Crystal & System & Theory & Remark & Result \\
\hline
amorphous phase of GeO$_{2}$ & reaction Ge-O + HBr → Ge-Br + H-O of one molecule with one Ge-O bond, at one 1.76 Å bond picked as typical, with the attacked Ge bonded to 4 O, and the leaving O to 2 Ge at an angle of 116° to the bond, in the product & r²SCAN+rVV10 & a learned potential made the glass; the attacked bond doesn't fully break & net charge on the attacked Ge by Bader partitioning 2.33 e; QTAIM charge of the leaving O atom -1.27 e; Bader charge of the bromine from the molecule -0.46 e; partial charge (Bader) on the transferred H 0.68 e \\
amorphous phase of GeSe & reaction Ge-Ge + H2 → Ge-H + H-Ge of one molecule with one Ge-Ge bond, at one 2.72 Å bond picked as typical, with the attacked Ge bonded to 2 Se and 1 Ge, and the leaving Ge to 2 Se and 2 Ge at angles of 114°, 115° and 127° to the bond, before the molecule comes & r²SCAN+rVV10 & a learned potential made the glass & net charge on the attacked Ge by Bader partitioning 0.58 e; QTAIM charge of the leaving Ge atom 0.46 e \\
amorphous phase of GeSe$_{2}$ & reaction Ge-Se + HCl → Ge-Cl + H-Se of one molecule with one Ge-Se bond, at one 2.5 Å bond picked for a low transition state, with the attacked Ge bonded to 3 Se, and the leaving Se to 2 Ge at an angle of 93° to the bond, in the product & r²SCAN+rVV10 & a learned potential made the glass & net charge on the attacked Ge by Bader partitioning 0.81 e; QTAIM charge of the leaving Se atom -0.18 e; Bader charge of the chlorine from the molecule -0.60 e; partial charge (Bader) on the transferred H 0.02 e \\
amorphous phase of GeS$_{2}$ & reaction Ge-S + H2S → Ge-SH + H-S of one molecule with one Ge-S bond, at one 2.21 Å bond picked as typical, with the attacked Ge bonded to 4 S, and the leaving S to 2 Ge at an angle of 98° to the bond, at the transition state & r²SCAN+rVV10 & a learned potential made the glass & net charge on the attacked Ge by Bader partitioning 1.30 e; QTAIM charge of the leaving S atom -0.64 e; Bader charge of the sulfur from the molecule -0.27 e; partial charge (Bader) on the transferred H 0.25 e \\